First-principles data

According to r2SCAN+rVV10, the reaction SiH2* → SiH* + H* (decomposition of an adsorbed fragment; the group's H moves to a surface Si atom that is two bonds from its site) bridging the two atoms of one dimer (Si and Si) on otherwise unpassivated Si(001)-(2×1) (lateral cell area of 2.36 nm²) has a zero-point energy correction to the activation energy of -0.10 eV. At the r2SCAN+rVV10 level, the etch step (*O)2SiF(OH) + HCl(g) → (*O)2SiClF + H2O(g) (HCl replacing OH) on amorphous SiO2 with 4.1 OH per nm² (at a site where one Si atom starts bonded to F at 1.59, O at 1.59, O at 1.61, O at 1.63 Å, 1.45 nm² cell) (remark: one patch of a glass that a learned potential made; one site of one small amorphous model; the reference surface relaxed to a lower form; the surface is metastable, as it has a lower form) shows a zero-point energy contribution to the activation energy from the adsorbed state of 0.03 eV, a zero-point correction to the apparent activation barrier, measured from the separated reactants of 0.09 eV, a zero-point energy correction to the pre-reaction adsorption energy of 0.05 eV and a difference in zero-point vibrational energy between the separated products and the separated reactants of 0.04 eV. According to r2SCAN+rVV10, the reaction HfCl4 → HfCl3* + Cl* (dissociative adsorption) on clean ZnO(10-10) surface (wurtzite, B4) (lateral cell area of 1.34 nm²) has a ZPE contribution to the surface reaction barrier Ea, referenced to the adsorbed reactant of -0.01 eV, a ΔZPE of the transition state relative to the separated reactants of 0.01 eV, a ΔZPE_ads before reaction of 0.03 eV and a zero-point correction to ΔE_rxn, from the separated reactants to the product of 0.01 eV. According to r2SCAN+rVV10, the reaction GeH4(g) + H* → GeH3* + H2(g) (exchange with a surface group; the molecule's Ge atom gives one of its own H atoms to the leaving group, and takes the surface's) at a surface Ge atom next to Si on Si(001)-2x1:H (lateral cell area of 2.36 nm²) has a ZPE contribution to the surface reaction barrier Ea, referenced to the adsorbed reactant of -0.12 eV, a ΔZPE of the transition state relative to the separated reactants of -0.09 eV, a ΔZPE_ads before reaction of 0.03 eV and a zero-point vibrational contribution to the energy of reaction, from isolated reactants to isolated products of -0.10 eV. According to r2SCAN+rVV10, the reaction O-H* + TiCl4 → O-TiCl3* + HCl (first ligand exchange) on hydroxylated α-Al2O3(0001) surface (15.3 bridging OH nm⁻²) (lateral cell area of 1.37 nm²) has a zero-point correction to the activation barrier (from an intermediate) of -0.10 eV, a ΔZPE of the transition state relative to the separated reactants of -0.13 eV, a ΔZPE_ads before reaction of -0.03 eV and a zero-point vibrational contribution to the energy of reaction, from isolated reactants to isolated products of -0.14 eV. According to r2SCAN+rVV10, the reaction Hf(NMe2)3* → Hf(NMe2)2* + NMe2* (further dissociation; following Hf(NMe2)4 → Hf(NMe2)3* + NMe2*; the grafted Hf is bonded to three O of the surface) on m-HfO2(-111) (clean) (lateral cell area of 1.31 nm²) has a zero-point energy correction to the activation energy of -0.02 eV and a zero-point energy correction to the reaction energy of -0.02 eV. According to r2SCAN+rVV10, the etch step *RuCl + *Cl → RuCl2(g) (the Ru is an adatom, and takes Cl from the terrace) on Ru(0001) with 6.0×10¹⁴ cm⁻² Cl adsorbed on the terrace (A = 1.01 nm² per surface cell) has a ZPE correction to the activation energy of -0.01 eV. At the r2SCAN+rVV10 level, the reaction O-AlMe(OiPr)* + H2O → O-Al(OH)(OiPr)* + CH4 (co-reactant's ligand exchange; following O-H* + AlMe2(OiPr) → O-AlMe(OiPr)* + CH4; the grafted Al is bonded to two O of the surface) on amorphous InGaZnO4 with 6.9 OH per nm² (1.16 nm² cell) (remark: one patch of a glass that a learned potential made) shows a ZPE contribution to the surface reaction barrier Ea, referenced to the adsorbed reactant of -0.11 eV, a ΔZPE of the transition state relative to the separated reactants of 0.00 eV, a ΔZPE_ads before reaction of 0.11 eV and a zero-point vibrational contribution to the energy of reaction, from isolated reactants to isolated products of 0.04 eV. According to r2SCAN+rVV10, the etch step (*Ge)(*GeH)2GeF + HF(g) → (*Ge)(*GeH)GeF2 + *GeH2 (HF breaking the Ge-Ge chain bond) on Ge(110), with one H on each top Ge atom (1.36 nm² cell) has a zero-point contribution to the activation barrier measured from the adsorbed reactant of -0.15 eV, a ZPE(TS) − ZPE(separated reactants) of -0.08 eV, a ZPE correction to E_ads (before reaction) of 0.07 eV and a zero-point vibrational energy (ZPVE) contribution to the reaction energy from isolated reactants to product of 0.01 eV.